DFT results

crystal; case; functional; remark; result
Si(100)-2×1 surface saturated with H–Si–Si–OH dimers, all oriented the same way within a row; "Ni atom (in C10H10Ni; bonded to 8 C) of reacted NiCp2 (inserted into a surface Si-Si bond), at a coverage of 0.85/nm²"; PBEsol ΔSCF on r2SCAN+rVV10 geometries; "its lab check passed, but had no case like this; the surface is metastable, as it has a lower form; its calibration, in a metal, may not carry over; other products may be lower; less sure for a transition metal in a compound"; Ni 2p3/2 binding energy (referenced to the vacuum level of the adsorbate-free surface, calibrated to one measured line) 858.05 eV
pristine Ni(111); "surface Ni atom (bonded to 9 Ni, and to C of the adsorbate; 0.1 Å above the adsorbate-free surface's top heavy atom) beside the adsorbed product of the step ZnEt2 → ZnEt* + Et*, at a coverage of 1.20/nm²"; RPBE ΔSCF on r2SCAN+rVV10 geometries; "its lab check passed, but had no case like this; its calibration, in a metal, may not carry over; the product may have lower forms; about the mean of a spin-split line"; Ni 2p3/2 binding energy (referenced to the Fermi level, calibrated to one measured line) 852.02 eV
pristine Mo(110); "Ni atom (in C10H9Ni; bonded to 4 C, and to 4 Mo of the surface) of reacted NiCp2 (split into C10H9Ni (on Mo) and H (on Mo)), at a coverage of 0.89/nm²"; RPBE ΔSCF on r2SCAN+rVV10 geometries; "its lab check passed, but had no case like this; its calibration, in a metal, may not carry over; other products may be lower; less sure for a transition metal in a compound"; Ni 2p3/2 binding energy (referenced to the Fermi level, calibrated to one measured line) 853.21 eV
(101) face of alpha-cristobalite SiO2 carrying 4.9 hydroxyls per square nanometre as single silanols; "Ni atom (in C3NiO3; bonded to 3 C, and to O of the surface) of the adsorbed product of the step Ni(CO)4 → Ni(CO)3* + CO, at a coverage of 0.61/nm²"; PBEsol ΔSCF on r2SCAN+rVV10 geometries; "its lab check passed, but had no case like this; its calibration, in a metal, may not carry over; the product may have lower forms; less sure for a transition metal in a compound"; Ni 2p3/2 binding energy (referenced to the vacuum level of the adsorbate-free surface, calibrated to one measured line) 860.12 eV
bare NiSi(010), in the setting Pnma, whose b is the shortest axis; "surface Ni atom (bonded to 4 Si, and to C and Ni of the adsorbate; 0.3 Å above the adsorbate-free surface's top heavy atom) beside intact adsorbed Ni(CO)4, coverage 0.89 per nm²"; RPBE ΔSCF on r2SCAN+rVV10 geometries; "its lab check passed, but had no case like this; the thin slab distorts; the surface is metastable, as it has a lower form; partly dissociated, with a bond stretched by over 18%; its calibration, in a metal, may not carry over; at best metastable, as a reacted form is lower"; Ni 2p3/2 binding energy (referenced to the Fermi level, calibrated to one measured line) 853.73 eV